First-principles data

| formula | functional | remark | log10(k∞/s⁻¹) at 200 °C | log10(k∞/s⁻¹) at 300 °C | log10(k∞/s⁻¹) at 400 °C |
|---|---|---|---|---|---|
| the gas-phase reaction Nb(OEt)5 → Nb(OH)(OEt)4 + C2H4 | transition-state theory on r²SCAN-D4//PBE0-D3(BJ) | not checked against measurements | -13.3 | -8.5 | -5.1 |
| gas-phase reaction GaH2(NEt2) → GaH + HNEt2 | transition-state theory on CCSD(T)//PBE0-D3(BJ) | not checked against measurements | -13.0 | -8.4 | -5.1 |
| gas-phase reaction In(OEt)3 → InH(OEt)2 + MeCHO | transition-state theory on r²SCAN-D4//PBE0-D3(BJ) | not checked against measurements | 0.5 | 2.8 | 4.4 |
| gas-phase reaction Mg(iPr)2 → MgH(iPr) + propene | transition-state theory on r²SCAN-D4//PBE0-D3(BJ) | not checked against measurements | 0.9 | 3.0 | 4.6 |
| gas-phase reaction SiH3(OEt) → SiH3(OH) + C2H4 | transition-state theory on ωB97M-V//PBE0-D3(BJ) | not checked against measurements | -15.5 | -10.4 | -6.8 |
| gas-phase reaction AlH2(iBu) → AlH + isobutane | transition-state theory on ωB97M(2)//PBE0-D3(BJ) | not checked against measurements | -20.5 | -14.5 | -10.2 |
| gas-phase reaction Hf(vinyl)4 → HfH(vinyl)3 + C2H2 | transition-state theory on ωB97M(2)//ωB97M-V | not checked against measurements; the saddle lies below the separated products | -5.9 | -2.6 | -0.2 |
| gas-phase reaction SiH3(vinyl) → SiH4 + C2H2 | transition-state theory on ωB97M(2)//PBE0-D3(BJ) | not checked against measurements | -30.0 | -22.3 | -16.9 |
| the gas-phase reaction CrO2(OiPr)2 → CrO2(OH)(OiPr) + propene | transition-state theory on ωB97M(2)//PBE0-D3(BJ) | not checked against measurements | -11.0 | -6.6 | -3.6 |
| the gas-phase reaction Hf(iPr)(OMe)3 → HfH(OMe)3 + propene | transition-state theory on CCSD(T)//PBE0-D3(BJ) | not checked against measurements | -4.2 | -1.2 | 0.9 |
| gas-phase reaction TaEtF4 → TaHF4 + C2H4 | transition-state theory on ωB97M(2)//PBE0-D3(BJ) | not checked against measurements; the saddle lies below the separated products | -3.5 | -0.7 | 1.3 |
| gas-phase reaction ZnMe(NHEt) → ZnHMe + HN=CHMe | transition-state theory on r²SCAN-D4//PBE0-D3(BJ) | not checked against measurements | -4.0 | -1.0 | 1.2 |